The calcium-silicon pair (CaZr–SiZr) in monoclinic zirconia (charge -1, spin 1/2, about C1 symmetry, nucleus: Zr with 7 O at 2.07 to 2.28 Å, 2.18 Å from the atom with the most spin) was studied in HSE06 (remark: this charge is never the stable one; the isotropic part is numerically unsure by about 3 MHz; the isotropic part lacks core polarization), where its A(⁹¹Zr) principal value (smallest in magnitude) equals 0.61 MHz, its zirconium-91 principal hyperfine coupling (intermediate in magnitude) equals 5.85 MHz and its ⁹¹Zr principal hyperfine coupling constant of largest magnitude equals 6.84 MHz.

Ga on Hf's site next to W on Hf's site in HfZrO4 in Pc (polar orthorhombic phase, Hf and Zr in alternate (001) planes, charge 0, spin 1/2, about C1 symmetry, nucleus: Zr with 7 O at 2.06 to 2.27 Å, 3.39 Å from the atom with the most spin) was studied in HSE06 (remark: hardly checked against measurements for such a metal; the isotropic part is numerically unsure by about 3 MHz; the isotropic part lacks core polarization), where its A(⁹¹Zr) principal value (smallest in magnitude) equals -7.56 MHz, its zirconium-91 principal hyperfine coupling (intermediate in magnitude) equals -8.42 MHz and its ⁹¹Zr principal hyperfine coupling constant of largest magnitude equals -10.3 MHz.